Calculated properties

pyrite-type RuS2 in Pa-3, As on S's site, in the growth that favours it most by r2SCAN with HSE06 band edges (remark: further charges may be stable) => formation energy (E_F = E_g/2) 1.18 eV
yttrium platinum germanide (YPtGe) in Pnma, No. 62, (100) facet, outermost layer a half-occupied layer of Y, subsurface Ge, Pt, Pt, Ge and 2 Y by r2SCAN => mean tensile surface stress (τ_11 + τ_22)/2 0.9 N/m
CdInPSe in R3m, Cr on In's site by r2SCAN+rVV10 with HSE06 band edges (remark: further charges may be stable) => (+1/0) level relative to the valence band maximum 0.41 eV, (+1/0) level's depth below the conduction band minimum 0.95 eV, (0/-1) level relative to the valence band maximum 1.27 eV, (0/-1) level's depth below the conduction band minimum 0.09 eV
gallium niobium oxide (GaNbO4) in C2/m, No. 12, substitutional Mg on the Ga site (Mg_Ga) by r2SCAN with HSE06 band edges => (0/-1) level relative to the valence band maximum 0.87 eV, (0/-1) level's depth below the conduction band minimum 4.25 eV
vanadium tungsten manganese boride (VW2MnB4) in Pmm2, No. 25, (001) facet, outermost layer B, subsurface W and V and, on the other side, outermost layer B, subsurface W and Mn by r2SCAN => average surface energy 2.64 J/m^2, tensile surface stress averaged over both faces and all in-plane directions 3.6 N/m
cesium cadmium tin selenide (Cs2CdSn3Se8) in P212121, No. 19, Cs vacancy (V_Cs), 4a position with (x, y, z) = (0.25, 0.88, 0.05) by DD-RSH-CAM (remark: further charges may be stable) => (0/-1) level relative to the valence band maximum 0.49 eV, (0/-1) level's depth below the conduction band minimum 2.12 eV
Ba2LaAg5S6 in C2/m, F on S's site, site 4i at 0.41 0 0.26, in the growth that favours it most by r2SCAN with HSE06 band edges => E_form at the VBM (q = +1) 0.35 eV, E_form at the VBM (q = 0) 2.19 eV, E_form at the VBM (q = -1) 3.27 eV
hafnium zirconium oxide (HfZrO4) in Pc, No. 7, substitutional Sr on the Hf site paired with substitutional W on the Hf site (Sr_Hf–W_Hf), ordered mixed crystal by HSE06 (remark: some electrons of Sr_Hf–W_Hf(-5) may be the host's own; Sr_Hf–W_Hf(-5) may not be converged) => μ_spin(q = -5) 1 Bohr magnetons